Simulation summary

## CaHf3N4 (space group P63/mmc), Nb_{Ca} defect, sublattice concentration 1/6
PBEsol results
N(E) within ~0.4 eV of E_F: 0.251 states/eV per atom

## CGe6Si3 (space group Cm)
r2SCAN results
N(E) within ~0.4 eV of E_F: 0.051 states/eV per atom

## FeMoV2 (space group P4/mmm), Co_{Fe} defect, sublattice concentration 1/8
PBEsol results
N(E) within ~0.4 eV of E_F: 0.871 states/eV per atom
spin polarisation in the vicinity of the Fermi level: 5.94 %
total magnetic moment per cell: 1.261 Bohr magnetons
largest local spin magnetic moment μ_spin: 0.872 Bohr magnetons

## CuSe7Y8 (space group I4/mmm)
HISS results
N(E) within ~0.4 eV of E_F: 0.363 states/eV per atom

## CaNiCuSi2 (space group I-4m2), neutral N interstitial, 25-atom cell
MS-B86bl results
N(E) within ~0.4 eV of E_F: 0.386 states/eV per atom

## Sc3As2Se (space group C2/m), Sn substituting for As, 1 in 10
HSEsol results
N(E) within ~0.4 eV of E_F: 0.223 states/eV per atom

## Cu4PdY5 (space group P4/mmm)
LDA results
N(E) within ~0.4 eV of E_F: 0.745 states/eV per atom

## Ir3Zn2 (space group R-3m), Au_{Zn} defect, sublattice concentration 1/14
PBEsol results
N(E) within ~0.4 eV of E_F: 0.726 states/eV per atom